We ran r2SCAN on the Ir-Pd-Zn-Ga compound IrPdZnGa (space group F-43m, #216) and found that its electron occupation of the 4s subshell per gallium atom is 1.2, its DOS-weighted average of E − E_F over occupied Ga 4s states is -7.97 eV, its electron occupation of the 4p subshell per gallium atom is 2.5 and its DOS-weighted average of E − E_F over occupied Ga 4p states is -4.71 eV.